Computed values

Formula; Symmetry; Case; Functional; Result
SrNbO2S; P4/mmm; -; DFT (LDA); "N(E) within ~0.2 eV of EF 0.256 states/eV per atom; isotropic shear modulus μ (Hill approximation) 66.94 GPa; E_Hill 174.7 GPa; elastic tensor component C11 352.3 GPa; elastic tensor component C12 132.9 GPa; elastic tensor component C13 44.47 GPa"
Cr3Si; Pm-3n; +2% biaxial strain in the (110) plane; DFT (r2SCAN); "N(E) within ~0.2 eV of EF 0.675 states/eV per atom; strain energy 14.69 meV per atom; ⟨σ∥⟩ (tension positive) 10.10 GPa"